DFT results

1. a-HfO2 with an OH site density of 6.7 sites/nm², reaction [C2H4S2]H* + HfCl4 → [C2H4S2]HfCl3* + HCl at a full inhibitor layer of 1,2-ethanedithiol (bound by ethanedithiol + OH* → C2H5S2* + H2O; 3.3 per nm²), less one molecule per cell,, in-plane cell area 1.19 nm²: ωB97M-V//r2SCAN+rVV10 (remark: not checked against measurements; one patch of a glass that a learned potential made) apparent activation energy relative to the separated reactants -0.21 eV, activation energy Ea referenced to the adsorbed state 1.34 eV, adsorbed-product state energy with respect to the isolated reactants -0.66 eV, overall reaction energy, separated reactants to separated products -0.21 eV